{"formula": "TlMnF3", "sg": "Pm-3m", "xc": "r²SCAN+U", "FM stabilisation energy with both spin configurations on a common structure [meV per magnetic atom]": -25.9, "change in E_AFM − EFM per 1% volume expansion [meV per magnetic atom]": 1.45, "(V_↑↑ − V_↑↓)/V_↑↓ [%]": 0.40, "FM/AFM ratio of local magnetic moment magnitudes": 1.00, "relative reduction in EFM − E_AFM at ΔV/V = +1% [%]": 5.6, "energy of the ferromagnetic state relative to the antiferromagnetic state at the same geometry [meV per magnetic atom]": 26}
{"formula": "SmNi4In", "sg": "F-43m", "xc": "DFT (r2SCAN)", "remark": "4f moments left out", "net spin moment [μB/atom]": 0.0}